Computed values

InAl$_{2}$P$_{2}$As [P3m1], under +1.12% shear between [1$\bar{1}$00] and [11$\bar{2}$0]
functional: PBE
average distance from each atom to its closest neighbor: 2.448 Å
shortest center-to-vertex distance in the In coordination polyhedron: 2.574 Å
longest In–X distance (X = first-shell neighbor): 2.577 Å

Pb$_{2}$SrTi$_{3}$O$_{9}$ [Amm2], using the Ba$_{2}$SrTi$_{3}$O$_{9}$ cell parameters
functional: r2SCAN
average distance from each atom to its closest neighbor: 2.015 Å
mean bond length between the Pb site and its 12 nearest neighbours: 2.841 Å

cubic Laves phase LuAl2 [Fd-3m], on the lattice of ScAl2
functional: r2SCAN
average distance from each atom to its closest neighbor: 2.825 Å
mean bond length between the Lu site and its 16 nearest neighbours: 3.168 Å

Sc$_{4}$InGaN$_{6}$ [C2/m], (001) in-plane biaxial strain of -4.5%, no out-of-plane cell relaxation
functional: PBE
average distance from each atom to its closest neighbor: 2.134 Å
shortest center-to-vertex distance in the N coordination polyhedron: 2.099 Å
longest N–X distance (X = first-shell neighbor): 2.306 Å

half-Heusler IrMnSb, (111) in-plane biaxial strain of +2.25%, no out-of-plane cell relaxation
functional: PBEsol
average distance from each atom to its closest neighbor: 2.628 Å
shortest center-to-vertex distance in the Mn coordination polyhedron: 2.622 Å
longest Mn–X distance (X = first-shell neighbor): 2.660 Å

NbZrC$_{2}$ [R$\bar{3}$m], using the HfZrC$_{2}$ cell parameters
functional: PBE
average distance from each atom to its closest neighbor: 2.321 Å
mean bond length between the Nb site and its 6 nearest neighbours: 2.302 Å

InSbTe2Se, sheet, on the lattice of BiSbTe2Se
functional: r2SCAN
average distance from each atom to its closest neighbor: 2.922 Å
vertical distance between the top and bottom atoms: 6.852 Å
mean bond length between the In site and its 6 nearest neighbours: 2.949 Å

ZrSi$_{5}$N$_{8}$ [I$\bar{4}$], using the GeSi$_{5}$N$_{8}$ cell parameters
functional: PBE
average distance from each atom to its closest neighbor: 1.735 Å
mean bond length between the Zr site and its 4 nearest neighbours: 1.972 Å